compound & symmetry & functional & result \\
\hline
Sc4SbTe3 & I4/mmm & r2SCAN+rVV10 & interband part of Im ε(ω) at a photon energy of 3 eV 8.2; interband part of Im ε(ω) at a photon energy of 5 eV 8.2 \\
K$_2$NiVS$_4$ & Fddd & r2SCAN+rVV10 & d$_{NN}$(V–S) 2.17 Å; d$_{NN}$(Ni–S) 2.22 Å; d$_{NN}$(K–S) 3.28 Å \\
C$_8$H$_{10}$O$_3$ & P2$_1$ & r2SCAN+rVV10 & hole effective mass along [010] 2.6 m_0; hole mass 26° off the a-axis 6.3 m_0; effective mass of holes at an angle of 7° to [10−1] 17 m_0 \\
ZrAgZn2 & Cmcm & r²SCAN & interband part of Im ε(ω) at a photon energy of 0.5 eV 51; interband part of Im ε(ω) at a photon energy of 0.75 eV 44; interband part of Im ε(ω) at a photon energy of 1 eV 34; interband part of Im ε(ω) at a photon energy of 1.25 eV 26; interband part of Im ε(ω) at a photon energy of 1.5 eV 24; interband part of Im ε(ω) at a photon energy of 2 eV 19 \\
BrCs2I5Ti & I4mm & r2SCAN+rVV10 & mean atoms-in-molecules (AIM) charge on Cs 0.84 e; mean atoms-in-molecules (AIM) charge on Ti 1.79 e; mean atoms-in-molecules (AIM) charge on I -0.57 e; mean atoms-in-molecules (AIM) charge on Br -0.62 e \\
CdMn$_3$I$_8$ & R-3m & r2SCAN+U+rVV10 & E_above_hull 2 meV/atom; mass density 5.18 g/cm^3; energy of formation including the spin-orbit interaction -0.794 eV/atom \\
CdCm6Si2S14 & P3 & r²SCAN & n(Cd 4d) per atom summed over filled states 10; occupied Cd 4d band center relative to the valence band maximum -7.82 eV; Cm 6d orbital occupancy per atom 1.8; Cm 5f orbital occupancy per atom 7.1; centre of the filled Cm 5f band with respect to the valence band maximum -2.47 eV; n(Si 3p) per atom summed over filled states 2.1 \\
Sr$_2$Pt$_6$GeP & Pmmn & r²SCAN & d$_{NN}$(Pt–P) 2.33 Å; d$_{NN}$(Pt–Ge) 2.50 Å; d$_{NN}$(Sr–Pt) 3.09 Å \\